At the HSE06//r2SCAN+rVV10 level, the reaction N(surface) + 3 HF(g) → 3 F(surface) + NH3(g) on AlN(10-10), with one F on each top Al and one H on each top N, after replacing 3.2 N per nm² by 3 F each (0.93 nm² cell) (remark: not checked against measurements; a rebuilt layer, which a real surface needn't reach) shows a mean reaction energy (from zero up to this coverage) of -2.34 eV and a mean reaction energy (from 2.2 per nm² up to this coverage) of -2.92 eV.
At the rev-vdW-DF2//r2SCAN+rVV10 level, the reaction 1/2 H2(g) → H(surface) on Cu(110) surface carrying 2.8 adsorbed hydrogen atoms per nm², with no termination before adsorption (0.72 nm² cell) (remark: r2SCAN+rVV10 missed its lab check) shows a mean reaction energy (from zero up to this coverage) of -0.15 eV and a mean reaction energy (from 1.4 per nm² up to this coverage) of -0.16 eV.
According to RPBE//r2SCAN+rVV10, the reaction H(g) → H(surface) on Pt(111) surface carrying 30.0 adsorbed hydrogen atoms per nm², with no termination before adsorption (0.80 nm² cell) (remark: r2SCAN+rVV10 missed its lab check; a rebuilt layer, which a real surface needn't reach; r2SCAN+rVV10's magnetism here may be an artefact) has a mean reaction energy (from zero up to this coverage) of -2.39 eV.
At the rev-vdW-DF2//r2SCAN+rVV10 level, the reaction 1/2 I2(g) → I(surface) on initially unpassivated NiAl(110) with iodine adsorbed to an areal density of 1.1 atoms/nm² (0.92 nm² cell) (remark: r2SCAN+rVV10 missed its lab check) shows a mean reaction energy (from zero up to this coverage) of -1.57 eV.
At the rev-vdW-DF2//r2SCAN+rVV10 level, the reaction O(surface) + Br2(g) → 2 Br(surface) + 1/2 O2(g) on restructured bare (001) surface of monoclinic HfO2 following exchange of 2.8 oxygen atoms per nm² for 2 Br apiece (1.05 nm² cell) (remark: not checked against measurements; a rebuilt layer, which a real surface needn't reach) shows a mean reaction energy (from zero up to this coverage) of -0.12 eV.
At the rev-vdW-DF2//r2SCAN+rVV10 level, the reaction HCl(g) → Cl(surface) + 1/2 H2(g) on Al(100) surface carrying 9.4 adsorbed chlorine atoms per nm², with no termination before adsorption (1.27 nm² cell) (remark: r2SCAN+rVV10 missed its lab check; a rebuilt layer, which a real surface needn't reach) shows a mean reaction energy (from zero up to this coverage) of -1.36 eV.
According to RPBE//r2SCAN+rVV10, the reaction OH(surface) + 1/2 Cl2(g) → Cl(surface) + 1/2 O2(g) + 1/2 H2(g) on OH-covered am-Al2O3 in a rearranged geometry, with 0.9 × 10¹⁴ OH/cm² replaced by Cl (1.11 nm² cell) (remark: not checked against measurements; one patch of a glass that a learned potential made) has a mean reaction energy (from zero up to this coverage) of 1.15 eV.
At the RPBE//r2SCAN+rVV10 level, the reaction OH(surface) + HF(g) → F(surface) + H2O(g) on (0001) face of 4H-SiC, each outermost silicon atom capped by one OH, after exchanging 6.1 OH per square nanometer for fluorine (0.98 nm² cell) (remark: r2SCAN+rVV10 missed its lab check on metals; on the hexagonally stacked one of this polytype's two terraces; the starting surface has a lower form) shows a mean reaction energy (from zero up to this coverage) of -0.35 eV and a mean reaction energy (from 3.1 per nm² up to this coverage) of -0.35 eV.
At the r2SCAN+rVV10 level, the reaction Cl(g) → Cl(surface) on Ir(111), with a quarter layer of O in fcc hollows (2×2), after adsorbing 3.9 Cl per nm² (1.02 nm² cell) (remark: this method missed its lab check) shows a mean reaction energy (from zero up to this coverage) of -3.04 eV.
According to r2SCAN+rVV10, the reaction NH2(surface) + HBr(g) → Br(surface) + NH3(g) on rearranged form of amorphous Si3N4 with NH2 and NH, after replacing 0.9 NH2 per nm² by Br (1.16 nm² cell) (remark: not checked against measurements; its edge-sharing tetrahedra may be unusually reactive; one patch of a glass that a learned potential made) has a mean reaction energy (from zero up to this coverage) of -0.52 eV.
According to HSE06//r2SCAN+rVV10, the reaction 1/2 Cl2(g) → Cl(surface) on initially unpassivated InP(110) with chlorine adsorbed to an areal density of 12.2 atoms/nm² (1.47 nm² cell) (remark: r2SCAN+rVV10 missed its lab check on metals; a rebuilt layer, which a real surface needn't reach) has a mean reaction energy (from zero up to this coverage) of -1.47 eV and a mean reaction energy (from 10.9 per nm² up to this coverage) of -1.50 eV.
According to rev-vdW-DF2//r2SCAN+rVV10, the reaction HF(g) → F(surface) + 1/2 H2(g) on Si(100)-p(2×2) + 8.5 F/nm², adsorbed on the bare buckled-dimer surface (1.18 nm² cell) (remark: r2SCAN+rVV10 missed its lab check on metals; a rebuilt layer, which a real surface needn't reach) has a mean reaction energy (from zero up to this coverage) of -1.76 eV.